DFT results

WPt5Al4 (space group P4/mmm, No. 123) by r²SCAN -> average volume per atom 15 Å³/atom
GaAl4N2P3 (space group I-4m2), +0.8% biaxial strain in the (001) plane by PET-OMat-S (machine-learned potential) -> E_strain 0.884 meV atom⁻¹, average in-plane stress (σxx + σyy)/2 (tensile > 0) 1.127 GPa
Mg2SbN (space group R-3m, No. 166) by SCAN+rVV10 -> heat of formation -0.7 eV/atom
Pb4CdS3Se2 (space group I4mm, No. 107), (110) plane strained biaxially by +2.25% by HSE06 -> average volume per atom 28 Å³/atom
NbMo (space group C2/m, No. 12) by r²SCAN -> electron-phonon coupling parameter 0.326, mean free path le of conduction electrons at 300 K 12.29 nm
Ru2Si (space group Fm-3m) by TM -> heat of formation -0.1 eV/atom
antiperovskite Ca3SnO (space group Pm-3m, No. 221), (110) biaxial strain, ε∥ = +2.25%, ε⊥ = 0 by r2SCAN+D3(BJ) -> E_strain 10.71 meV atom⁻¹, average in-plane stress (σxx + σyy)/2 (tensile > 0) 3.298 GPa
YScIn (space group P4/nmm) by HSE06 (remark: doubtful: it includes the strain energy of another functional's geometry) -> heat of formation -0.5 eV/atom
TiAg2Au (space group I4/mmm) by MACE-MPA-0 (machine-learned potential) -> wavenumber of the lowest-lying optical phonon at the Brillouin zone centre (negative if imaginary) 103.5 cm⁻¹
NaCaAsO4 (space group I-4) by GGA-PBEsol -> C33 38.91 GPa, C44 10.45 GPa, VRH Poisson's ratio 0.366, isotropic aggregate VP 4.402 km/s, aggregate shear-wave velocity VS 2.021 km/s, θD from the mean sound velocity 260.5 K
MgYCu2Ga2 (space group P-3m1, No. 164), using the MgYIr2Ga2 cell parameters by HSE06 -> near-Fermi-level density of states (DOS, window half-width ≈ 0.2 eV) 0.403 states/eV per atom
Ti3ReNi2 (space group P4/mmm, No. 123), +3% axial strain in the [100] direction by vdW-DF-cx -> average volume per atom 14 Å³/atom
FePb2 (space group Fmmm, No. 69) by vdW-DF-cx (remark: doubtful: it includes the strain energy of another functional's geometry) -> heat of formation 0.3 eV/atom
La2AuAg3 (space group Pmm2, No. 25), 2 GPa by PET-OMat-S (machine-learned potential) -> average volume per atom 24 Å³/atom
Mg2Zn3S3Te2 (space group R3m, No. 160), +2% axial strain in the [1-100] direction by PET-OMat-S (machine-learned potential) -> average volume per atom 25 Å³/atom
Zr2NiS4 (space group Cm, No. 8) by r2SCAN+rVV10 -> heat of formation -1.7 eV/atom
CaAlIn (space group I4/mmm, No. 139) by PET-OMat-S (machine-learned potential) -> heat of formation -0.3 eV/atom
Mn3WB8 (space group Fmmm, No. 69) by GGA-PBEsol -> average volume per atom 8 Å³/atom
ZrCu2Zn (space group Fm-3m, No. 225) by PET-MAD-S 1.6 (machine-learned potential) (remark: without LO-TO splitting) -> highest Γ-point phonon frequency 227 cm⁻¹
WRh3 (space group P6_3/mmc, No. 194) by r2SCAN+rVV10 -> near-Fermi-level density of states (DOS, window half-width ≈ 0.2 eV) 0.710 states/eV per atom
KRbAg2O4 (space group Amm2, No. 38) by GGA-PBEsol -> static εr 7
CsNa2F3 (space group Immm, No. 71) by r²SCAN -> average high-frequency dielectric constant 2.062, static refractive index n(0) averaged over directions 1.436
Ga2S2Te (space group I4_1md, No. 109) by HSE06 -> theoretical direct gap Eg,dir 3.165 eV
Zn4BiTeSBr (space group I-4m2, No. 119) by rVV10 -> near-Fermi-level density of states (DOS, window half-width ≈ 0.2 eV) 0.389 states/eV per atom